At the DFT (PBEsol) level, YGaSi$_2$O$_7$ (space group C2, no. 5) shows an orientationally averaged effective hole mass (harmonic average) of 1.792 m₀, a Hill-averaged shear modulus G$_H$ of 62.73 GPa, an E$_{Hill}$ of 165.2 GPa, a largest normal-mode wavenumber at the simulation cell's Brillouin-zone center of 996.0 cm-1, an E$_{mix}$ (ref. Y$_2$Si$_2$O$_7$ and Ga$_2$Si$_2$O$_7$, both C2/m) of 9.780 meV atom⁻¹ and a Poisson's ratio (Hill) of 0.317.

According to DFT (PBEsol), NaAsS$_2$ (space group C2/c, no. 15) has an orientationally averaged effective hole mass (harmonic average) of 1.240 m₀, a Hill-averaged shear modulus G$_H$ of 15.29 GPa, an E$_{Hill}$ of 38.36 GPa, a Poisson's ratio (Hill) of 0.254 and a longitudinal sound speed in the polycrystalline material of 3.875 km s⁻¹.

According to TASK, Sr$_3$NF$_3$ (space group Pm$\bar{3}$m, no. 221) has an orientationally averaged effective hole mass (harmonic average) of 0.627 m₀.

According to mBJ, Sr$_2$AgP (space group R$\bar{3}$m, no. 166) has an orientationally averaged effective hole mass (harmonic average) of 2.376 m₀.

According to DFT (PBEsol), CdZnAl$_4$O$_8$ (space group R3m, no. 160) (remark: doubtful) has an orientationally averaged effective hole mass (harmonic average) of 2.027 m₀.

At the PBEsol+D3 level, AlAsSiS (space group P3m1, no. 156) shows an orientationally averaged effective hole mass (harmonic average) of 0.450 m₀.

According to DFT (PBEsol), Na$_2$Mg$_2$Si$_2$O$_7$ (space group P$\bar{3}$1m, no. 162) (remark: doubtful) has an orientationally averaged effective hole mass (harmonic average) of 1.664 m₀.

According to DFT (PBEsol), ScSb$_2$InO$_6$ (space group R3, no. 146) has an orientationally averaged effective hole mass (harmonic average) of 2.441 m₀, a Hill-averaged shear modulus G$_H$ of 29.29 GPa, an E$_{Hill}$ of 71.54 GPa, a c$_{11}$ of 126.1 GPa, a c$_{12}$ of 56.84 GPa and a c$_{13}$ of 2.16 GPa.

At the r2SCAN meta-GGA level, BeCd$_3$SeTe$_3$ (space group Amm2, no. 38) shows an orientationally averaged effective hole mass (harmonic average) of 0.259 m₀ and a largest normal-mode wavenumber at the simulation cell's Brillouin-zone center of 428.9 cm-1.

At the sX-LDA level, Te$_2$O$_2$I$_7$Br (space group P1, no. 1) (remark: doubtful) shows an orientationally averaged effective hole mass (harmonic average) of 0.710 m₀.

At the optB88-vdW level, ordered Sc$_{0.4}$In$_{0.6}$N (space group Imm2, no. 44) shows an orientationally averaged effective hole mass (harmonic average) of 0.714 m₀.

At the DFT (PBEsol) level, CsKPdBr4 (space group I-4m2) shows an orientationally averaged effective hole mass (harmonic average) of 3.020 m₀, a Hill-averaged shear modulus G$_H$ of 5.59 GPa, an E$_{Hill}$ of 14.22 GPa, a largest normal-mode wavenumber at the simulation cell's Brillouin-zone center of 254.5 cm-1, an E$_{mix}$ (ref. Cs$_2$PdBr$_4$ and K$_2$PdBr$_4$, both I4/mmm) of 14.63 meV atom⁻¹ and a Poisson's ratio (Hill) of 0.272.

According to DFT (PBEsol), RbCdYBr$_5$Cl (space group P1, no. 1) (remark: doubtful) has an orientationally averaged effective hole mass (harmonic average) of 3.018 m₀.

According to r2SCAN meta-GGA, Mg3CdZn4Se8 (space group P3m1) has an orientationally averaged effective hole mass (harmonic average) of 0.496 m₀.

According to r2SCAN+rVV10, ordered SbSe$_{0.5}$S$_{1.5}$ (space group Cm, no. 8) has an orientationally averaged effective hole mass (harmonic average) of 0.443 m₀.

According to TASK, Sr$_2$Zn$_3$CdO$_6$ (space group C2, no. 5) (remark: doubtful) has an orientationally averaged effective hole mass (harmonic average) of 1.139 m₀.